r2SCAN+D3(BJ) predicts that TaMo2Se4S2 (space group #8) has a density of 6.940 g/cm³, a mean distance to the nearest neighbour of 2.472 Å, a lattice constant a of 17.24 Å, a lattice constant b of 3.322 Å, a lattice constant c of 6.575 Å and a β of the conventional cell of 106.9 °.

r2SCAN gives Sc6Se5(010) surface (space group #12) (film thickness 11.3 Å) a density of states within about 0.2 eV of the Fermi level of 0.695 states/eV per atom.

HSE06 gives Y4Zn3Sn(10-10) surface (space group #166) (film thickness 5.8 Å) (remark: doubtful: it includes the strain energy of another functional's geometry) a surface energy of 1.21 J/m².

r2SCAN+D3(BJ)-ATM gives a boron atom occupying a carbon lattice site (next to 3 Ti and 3 V) in Ti4VAl2C3 (space group #166) (sublattice concentration 1/12) a substitution energy of 1.07 eV.

PBEsol gives TiPd8(001) surface (space group #139) (film thickness 5.8 Å) a work function of 4.93 eV.

r2SCAN gives neutral aluminum on the gallium site (site 1 of 3) in Ga3Al4P2As5 (space group #160) (supercell size: 56 atoms) a mean outward shift of the defect site's first shell of neighbours of -0.001 Å and a largest shift of a host atom of 0.004 Å.

r2SCAN predicts that Li4SSe (space group #123) has a formation energy of -1.49 eV per atom.

r2SCAN predicts that a calcium atom occupying a strontium lattice site in Sr2Zn7Al (space group #21) (sublattice concentration 1/6) has a substitution energy of -0.01 eV.